Computed values

Ca2PbY2O10B2 (space group P21/c); r²SCAN; density 5.17 g/cm³; energy above competing phases 13 meV/atom; cohesive energy 6.25 eV/atom
Co8IO31S7F (space group Cm); r2SCAN+U; density 3.96 g/cm³
MgKAs (space group P4/nmm); r2SCAN+rVV10; density 2.91 g/cm³; energy above competing phases -125 meV/atom; cohesive energy 2.79 eV/atom
alumotantite (TaAlO4); r²SCAN; density 7.52 g/cm³; energy above competing phases -28 meV/atom; cohesive energy 7.01 eV/atom; vs expt.: density = 7.47 g/cm³ (alumotantite)
Bi17EuSb6Se35Br (space group Pm); r2SCAN+rVV10; density 6.84 g/cm³; energy above competing phases 33 meV/atom; cohesive energy 3.09 eV/atom
La4FeIr5 (space group C2); r²SCAN; density 11.98 g/cm³; energy above competing phases 113 meV/atom; cohesive energy 6.20 eV/atom; states at Fermi level 0.60 per eV per atom
Mg3Sc2Hf3O3N5 (space group P4/mmm); r²SCAN; density 7.80 g/cm³; cohesive energy 6.40 eV/atom; states at Fermi level 0.139 per eV per atom
GaBe2Ge2N5 (space group C2221); r²SCAN; density 5.23 g/cm³; energy above competing phases 24 meV/atom; cohesive energy 4.93 eV/atom
SnGaNi (space group R-3m); PBEsol; density 7.98 g/cm³; energy above competing phases 51 meV/atom; states at Fermi level 0.35 per eV per atom
ordered Ba0.75Sr0.25HfO3 (space group Im-3m), NM calculation; r²SCAN; density 8.10 g/cm³; cohesive energy 7.03 eV/atom
Zr3YON3 (space group Pm-3m); r²SCAN; density 6.94 g/cm³; energy above competing phases 237 meV/atom; cohesive energy 6.85 eV/atom; states at Fermi level 0.35 per eV per atom
ordered Na0.2Li0.8CuTe (space group I-4); r2SCAN+rVV10; density 5.82 g/cm³; cohesive energy 3.30 eV/atom